[optB88-vdW//rev-vdW-DF2] *RuH(PF₃)₄ → *Ru(PF₃)₄ + *H on the Al/Ru-terminated RuAl(110) facet (remark: this method puts whole depositions too far uphill): reaction energy (each species adsorbed separately) = -0.43 eV
[rev-vdW-DF2//r²SCAN+rVV10] otherwise clean silicon (001)-(2×1) surface, reaction SiHCl2* → SiHCl* + Cl* (decomposition of an adsorbed fragment; the group's Cl moves to a surface Si atom that is three or more bonds from its site, and its Si atom bonds to a surface Si atom that is two bonds from its site) at the two atoms of one dimer (Si-SiHCl2 and Si-H), 2.36 nm² surface cell (remark: not checked against measurements; a state with two lone dangling bonds may have a lower, spin-polarized form; the reference surface relaxed to a lower form): reaction energy = -0.28 eV
[RPBE//rev-vdW-DF2] the reaction CHCHCCHCH* → CHCHCCHC* + H* on Ir(100) (remark: not checked against measurements): reaction energy (each species adsorbed separately) = 0.50 eV
[HSE06-D3(BJ)//r²SCAN+rVV10] (101) face of α-cristobalite (SiO₂) bearing 4.9 single silanols (≡Si–OH) per square nanometre, reaction O-SiH3* + OH → O-SiH2(OH)* + H (ligand's substitution by a radical; following O-H* + SiH3(NiPr2) → O-SiH3* + HNiPr2; the grafted Si is bonded to one O of the surface), 1.63 nm² supercell (remark: not checked against measurements): reaction energy (from the separated reactants to the separated products) = -2.01 eV, reaction energy (from the separated reactants to the adsorbed products, before desorption) = -2.06 eV, desorption energy of the gaseous product = 0.05 eV